Computed values

| Compound | Space group | Functional | Result |
|---|---|---|---|
| SrRhAs | I41md | r2SCAN | interband imaginary permittivity ε″ at 0.5 eV 50; interband imaginary permittivity ε″ at 0.75 eV 27; interband imaginary permittivity ε″ at 1 eV 28; interband imaginary permittivity ε″ at 1.25 eV 28; interband imaginary permittivity ε″ at 1.5 eV 17; interband imaginary permittivity ε″ at 2 eV 11 |
| ScNi4Ga2Al | R-3m | r2SCAN | Fermi-level DOS projected onto Sc 3d orbitals (per eV per Sc atom) 0.45; Fermi-level DOS projected onto Ni 3d orbitals (per eV per Ni atom) 0.49; Fermi-level DOS projected onto Ga 4s orbitals (per eV per Ga atom) 0.059; Fermi-level DOS projected onto Ga 4p orbitals (per eV per Ga atom) 0.34; Fermi-level DOS projected onto Al 3p orbitals (per eV per Al atom) 0.14 |
| RaSnS2 | P21/c | r2SCAN+rVV10 | Sn–S nearest-neighbor distance 2.51 angstrom; Ra–S nearest-neighbor distance 3.22 angstrom |
| ZrAgGaAl | Pmmm | r2SCAN | reflectance dip wavelength 650 nm; reflectance at the local minimum of the reflection spectrum 46 % |